When Ba2MgP2 in No. 36 is calculated with PET-MAD-S 1.6 (machine-learned potential), the enthalpy of formation is -1.22 eV/atom.
We ran SCAN on lonsdaleite-type elemental tin (-1.5% biaxial strain in the (0001) plane) and found that its DOS within ~0.2 eV of EF is 0.062 states/eV per atom.
When AgScTe2 in No. 160 is calculated with r²SCAN, the enthalpy of formation is -0.94 eV/atom.
When scandium orthoniobate (ScNbO4) in No. 36 (+1.6% biaxial strain in the (001) plane) is calculated with r²SCAN, the lowest zone-center optical phonon frequency (negative if imaginary) is 13.05 1/cm.
When HgZn4SeTe4 in Cm (+1.5% biaxial strain in the (001) plane, other dimensions held) is calculated with PET-OMAD-S (machine-learned potential), the lowest zone-center optical phonon frequency (negative if imaginary) is 26.34 1/cm.
We ran GGA-PBEsol on BeHg3S4 in No. 215 and found that its enthalpy of formation is -0.36 eV/atom.
We ran r²SCAN on InAlPSb in R3m (on the lattice of InAlAsSb) and found that its avg. NN distance rNN is 2.625 Å and its average P-site bond length (4 nearest neighbors) is 2.608 Å.
When GeIn2MgN4 in No. 121 (-0.5% biaxial strain in the (100) plane) is calculated with MS1, the cell volume per atom is 13.6 Å³/atom.
When Cs2F4Nb in No. 139 is calculated with r²SCAN, the ρ_calc is 5.162 g/cm3, the avg. NN distance rNN is 2.427 Å, the a-axis lattice constant is 4.337 Å, the c is 14.87 Å and the average Nb-site bond length (6 nearest neighbors) is 2.182 Å.
We ran AM05 on hexagonal yttrium disilicide (-0.8% uniaxial strain along [0001]) and found that its DOS within ~0.2 eV of EF is 0.578 states/eV per atom and its ⟨vF⟩ is 7.028 10⁵ m/s.
When CdHg4Te5 in I-4 is calculated with Stillinger-Weber (force field), the incompressibility is 42 GPa.
When Nb2Pd in No. 69 (+1% biaxial strain in the (100) plane) is calculated with DFT-LDA, the DOS within ~0.2 eV of EF is 0.709 states/eV per atom, the ⟨vF⟩ is 5.183 10⁵ m/s, the strain energy is 1.638 meV/atom and the average in-plane stress (tensile positive) is 1.782 GPa.
When BiO5V in No. 15 (-0.75% biaxial strain in the (001) plane) is calculated with GGA-PBEsol, the lowest zone-center optical phonon frequency (negative if imaginary) is 29.03 1/cm.
When CGe3 in No. 156 (-1.6% biaxial strain in the (10-10) plane) is calculated with GFN1-xTB (tight binding), the DOS within ~0.2 eV of EF is 0.144 states/eV per atom, the strain energy is 3.999 meV/atom and the average in-plane stress (tensile positive) is -1.937 GPa.
We ran r²SCAN on CuKO in No. 139 (-3% biaxial strain in the (001) plane) and found that its lowest zone-center optical phonon frequency (negative if imaginary) is 53.32 1/cm.
We ran HISS on Hg7S5Se2 in R3m (on the lattice of Cd7S5Se2) and found that its calculated Eg^dir is 0.332 eV.
When LiS3V in No. 8 is calculated with PET-MAD-S 1.6 (machine-learned potential) (remark: without LO-TO splitting), the highest phonon wavenumber at q = 0 (without LO–TO splitting) is 550 1/cm.
We ran r²SCAN+D3(BJ)-ATM on Ag3CsK2Sb2 in No. 166 (remark: doubtful: it includes the strain energy of another functional's geometry) and found that its enthalpy of formation is -0.44 eV/atom.
When PtRu in No. 221 is calculated with r²SCAN+SOC, the DOS within ~0.2 eV of EF is 1.482 states/eV per atom and the ⟨vF⟩ is 3.567 10⁵ m/s.
When ordered Ba1.5Sr0.5MgS3 in No. 8 is calculated with r²SCAN, the lowest zone-center optical phonon frequency (negative if imaginary) is 58.64 1/cm, the average electronic part of the relative permittivity is 4.584 and the static refractive index n(0) averaged over directions is 2.141.
We ran HLE16 on C2N4Si in No. 224 (at 4 GPa) and found that its average electronic part of the relative permittivity is 2.339, its static refractive index n(0) averaged over directions is 1.529 and its optical anisotropy Δn (ne − no) is 0.000.
When Ni2O6PbSn in No. 146 is calculated with MACE-MPA-0 (machine-learned potential), the cell volume per atom is 11.9 Å³/atom.
We ran r²SCAN+rVV10 on Bi3GaSeTe5 in No. 6 (remark: doubtful: the gap is so narrow that the bands may be inverted) and found that its average electron effective mass is 0.25 mₑ.
We ran PET-OMat-S (machine-learned potential) on NSc2VZn in No. 123 and found that its enthalpy of formation is -0.84 eV/atom.